Computed values

With PBE (216 sites) and PyCCE, we obtain for NV⁻ in diamond at (0, 0, +1)% strain, 2.5% ¹³C an isotropic ¹³C HFCC at C1 of 119 MHz, an average number of nuclear-spin memories per center of 0.883 and an inhomogeneous dephasing time T<sub>2</sub>* of 0.587 µs.